Computed values

layered hexagonal AlN doped with 50 cat% Y, held flat, fully relaxed, single Al24Y24N48 SQS / HSE06 on r²SCAN+rVV10 geometries (remark: not checked against measurements) / ΔE_VBM with respect to the wurtzite phase (aligned at anion sites) 0.77 eV / CBO with respect to the wurtzite phase (anion-aligned, positive if higher than in wurtzite) -0.36 eV